Calculated properties

When unstrained HfO2 (phase not stated) is measured, the refractive index is 1.95 (infrared). At the G0W0+BSE level, cotunnite HfO₂ ((001) plane strained biaxially by +2.4%) shows an index of refraction at 589 nm (excitons included) of 2.364.

According to HSE06+BSE, SrTa₂O₆ (P4/mmm) has an index of refraction at 589 nm (excitons included) of 2.293.

Experimentally, unstrained SiC (2H, P63mc) has a refractive index of 2.6686 (at 500 nm). At the HSE06+BSE level, 2H-SiC ((112̄0) plane strained biaxially by +0.8%) shows an index of refraction at 589 nm (excitons included) of 2.721.

According to HSE06+BSE, BaHBrCl (Pm) (+0.5% biaxial strain in the (001) plane) has an index of refraction at 589 nm (excitons included) of 1.939.

When unstrained Al2O3 (phase not stated) is measured, the refractive index is 1.76 (mean index). At the HSE06+BSE level, Al₂O₃ (R3m) ((0001) plane strained biaxially by -1.5%) shows an index of refraction at 589 nm (excitons included) of 1.822.

At the HSE06+BSE level, BeZnS₂ (R3m) (+1.6% equibiaxial strain in (0001), other strain components zero) shows an index of refraction at 589 nm (excitons included) of 2.517.

According to HSE06+BSE, La₂PbTiO₆ (R3̄) has an index of refraction at 589 nm (excitons included) of 2.607.

Experimentally, unstrained SiO2 (stishovite, P42/mnm) has a refractive index of 1.799 (at 589 nm, single value). According to HSE06+BSE, stishovite (SiO2) (P42/mnm) (-3% uniaxial strain along [100]) has an index of refraction at 589 nm (excitons included) of 1.850.